Simulation summary

K2LiGaAs2 (Ibam) by G0W0 with spin-orbit coupling => calculated band gap 2.2 eV
MgCdZn2Te4 (I-42m) by HSE => calculated band gap 2.2 eV
Sn2Te5 (C2/m) by HSE => calculated band gap 0.4 eV
Mg3Rh5B2 (P4/mbm) by r²SCAN => calculated band gap 0.0 eV
BaSnP (P4/nmm) by r²SCAN => calculated band gap 0.0 eV
Ag2GaAlSe4 (I-4) by HSEsol => calculated band gap 1.8 eV
BaMgO2 (P3121) by an optimally tuned hybrid with spin-orbit coupling => calculated band gap 5.7 eV
MgTeO4 (P2_1/c) by r²SCAN => calculated band gap 2.2 eV
Ba3Ge2S7 (P2_1/c) by an optimally tuned hybrid with spin-orbit coupling => calculated band gap 4.2 eV
Ba11Sr4ScO16 (I4/mmm) by r2SCAN0 => calculated band gap 0.0 eV
Hf15VO32 (Cm) by HSE => calculated band gap 3.5 eV
Ca2ZnSeS2 (Cmc2_1) by HSE => calculated band gap 3.2 eV
stannite-type CuZn2InSe4 by HSE => calculated band gap 1.5 eV
Sr3Ga4O9 (P-1) by G0W0 with spin-orbit coupling => calculated band gap 5.5 eV
CaLaAuSi3 (Fmmm) by r²SCAN => calculated band gap 0.0 eV
brown phase BaNd2CuO5 by HSE (remark: 4f levels left out) => calculated band gap 3.6 eV